HSE06 on r²SCAN geometries run on am-Ga2O3, O atom (bonded to 3 Ga; 3.21 Å from the defect) at an O vacancy (charge +2; the missing O was bonded to 3 Ga; nearest metals Ga at 2.1 Å, Ga at 2.2 Å, Ga at 3.0 Å, Ga at 3.1 Å and Ga at 3.3 Å) (remark: such values missed their lab check; a learned potential made the glass) finished: C_Q (e²qQ/h) of ¹⁷O = 6.07 MHz
HSE06 on r²SCAN geometries run on amorphous ternary oxide containing indium and zinc in a mole ratio of 5 to 1, O atom (bonded to 4 In at 2.13 to 2.33 Å), defect-free, quenched sample 6 (remark: such values missed their lab check; a learned potential made the glass) finished: C_Q (e²qQ/h) of ¹⁷O = 2.10 MHz
HSE06 on r²SCAN geometries run on a-InGaZnO (In:Ga:Zn = 3:1:1), O atom (bonded to 2 In, 1 Ga and 1 Zn at 1.90 to 2.33 Å), defect-free, quenched sample 8 (remark: such values missed their lab check; a learned potential made the glass) finished: C_Q (e²qQ/h) of ¹⁷O = 3.06 MHz
HSE06 on r²SCAN geometries run on amorphous ternary oxide containing indium and gallium in a mole ratio of 3 to 1, O atom (bonded to 3 In at 2.06 to 2.13 Å), defect-free, quenched sample 6 (remark: such values missed their lab check; a learned potential made the glass) finished: C_Q (e²qQ/h) of ¹⁷O = 4.83 MHz
r2SCAN run on amorphous ternary oxide containing indium and gallium in a mole ratio of 1 to 1, O atom (bonded to 3 Ga at 1.85 to 1.89 Å), defect-free, quenched sample 8 (remark: such values missed their lab check; a learned potential made the glass) finished: C_Q (e²qQ/h) of ¹⁷O = 4.49 MHz, EFG asymmetry parameter η = 0.42
r2SCAN run on amorphous Ga-Zn oxide (Ga:Zn = 1:2), O atom (bonded to 1 Ga and 2 Zn at 1.78 to 1.96 Å), defect-free, quenched sample 5 (remark: such values missed their lab check; a learned potential made the glass; the sign means little, as η is near 1) finished: C_Q (e²qQ/h) of ¹⁷O = -4.52 MHz, EFG asymmetry parameter η = 0.91
HSE06 on r²SCAN geometries run on am-In2O3, O atom (bonded to 4 In; 3.38 Å from the defect) at an O vacancy (charge +2; the missing O was bonded to 4 In; nearest metals In at 2.1 Å, In at 2.3 Å, In at 2.6 Å, In at 2.7 Å and In at 3.3 Å) (remark: such values missed their lab check; a learned potential made the glass; the sign means little, as η is near 1) finished: C_Q (e²qQ/h) of ¹⁷O = -1.18 MHz
r2SCAN run on a-InGaZnO (In:Ga:Zn = 2:1:2), O atom (bonded to 3 In and 1 Zn; 3.06 Å from the defect) at an O vacancy holding one H (charge +1; as H on metal; the missing O was bonded to 2 In and 1 Zn; nearest metals In at 2.0 Å, Zn at 2.1 Å, In at 2.1 Å, Zn at 2.9 Å and Ga at 3.6 Å) (remark: such values missed their lab check; a learned potential made the glass) finished: C_Q (e²qQ/h) of ¹⁷O = -1.41 MHz, EFG asymmetry parameter η = 0.74
HSE06 on r²SCAN geometries run on a-InGaZnO (In:Ga:Zn = 1:4:1), O atom (bonded to 3 Ga at 1.87 to 1.89 Å), defect-free, quenched sample 5 (remark: such values missed their lab check; a learned potential made the glass) finished: C_Q (e²qQ/h) of ¹⁷O = 6.18 MHz
r2SCAN run on amorphous ternary oxide containing gallium and zinc in a mole ratio of 5 to 1, O atom (bonded to 3 Ga at 1.83 to 1.90 Å), defect-free, quenched sample 6 (remark: such values missed their lab check; a learned potential made the glass) finished: C_Q (e²qQ/h) of ¹⁷O = 6.61 MHz, EFG asymmetry parameter η = 0.14
HSE06 on r²SCAN geometries run on amorphous ternary oxide containing indium and gallium in a mole ratio of 1 to 5, O atom (bonded to 1 In and 2 Ga at 1.83 to 2.30 Å), defect-free, quenched sample 8 (remark: such values missed their lab check; a learned potential made the glass) finished: C_Q (e²qQ/h) of ¹⁷O = 6.63 MHz
LAK on r²SCAN geometries run on a-InGaZnO (In:Ga:Zn = 1:3:6), O atom (bonded to 1 Ga and 3 Zn; 2.91 Å from the defect) at an O vacancy (charge +2; the missing O was bonded to 1 Ga and 3 Zn; nearest metals Ga at 2.0 Å, Zn at 2.1 Å, Zn at 2.7 Å, Zn at 2.8 Å and Ga at 3.4 Å) (remark: such values missed their lab check; a learned potential made the glass) finished: C_Q (e²qQ/h) of ¹⁷O = -2.40 MHz